First-principles data

gas-phase reaction Ge(CF3)Cl3 → Ge(CF3)Cl2 + Cl; a collision-limit estimate on r2SCAN-D4//PBE0-D3(BJ) (remark: not checked against measurements); log10 k∞ (s⁻¹), upper bound, 200 °C: -23.2; log10 k∞ (s⁻¹), upper bound, 300 °C: -16.1; log10 k∞ (s⁻¹), upper bound, 400 °C: -11.1
α-quartz SiO₂ [P3₂21, no. 154], defect pair of interstitial H and interstitial F (Hᵢ–Fᵢ), charge -1, spin 1/2, about C1 symmetry, nucleus: O with 2 Si at 1.60 to 1.62 Å, 2.57 Å from the atom with the most spin, the higher in isotropic coupling's size of 2 such; r2SCAN on HSE06 geometries (remark: this charge is never the stable one; in a test radical the isotropic part was over 25% off the all-electron value); isotropic ¹⁷O HFCC: -7.17 MHz; ¹⁷O anisotropic HFCC A_aniso (A∥ = A_iso + 2A_aniso): -2.83 MHz
amorphous InGaZnO4 of low density (5.53 g/cm³), Zn atom (bonded to 4 O; 3.54 Å from the defect) at interstitial H (charge +1; as a hydroxyl; nearest metals Zn at 2.6 Å, In at 2.7 Å, In at 2.8 Å, Ga at 3.2 Å and Ga at 3.2 Å); DFT (r2SCAN) (remark: not checked against measurements; a learned potential made the glass; includes a lasting rearrangement of the glass; without the cell's charged background, about 0.2 eV higher per unit of positive charge; with the core hole its sign may differ); Zn 1s binding energy shift without final-state effects, relative to the Zn average in the defect-free film: -0.02 eV; Zn 1s BE shift (initial state only, same atom, defective minus pristine): -0.19 eV
clean (110) facet of W, reaction [S]* + Mo(NMe2)4 → NMe2* + [S]Mo(NMe2)3* (Mo(NMe2)4 = tetrakis(dimethylamido)molybdenum) at a full inhibitor layer of butanethiol (bound by BuSH → C4H9* + S* + ½ H2; 2.7 per nm²), supercell area 1.48 nm², p_gas = 10 Pa; transition-state theory on r2SCAN+rVV10 (remark: not checked against measurements; from a constrained structure, not a true saddle; the product can fall back, so it assumes a further step that takes 1 s; the top may be a constrained point on the way into the layer; with estimated vibrations); log10(net TOF / s⁻¹) at 150 °C, without competing reactions: -9.5; log10(net TOF / s⁻¹) at 250 °C, without competing reactions: -11.1; log10(net TOF / s⁻¹) at 350 °C, without competing reactions: -12.2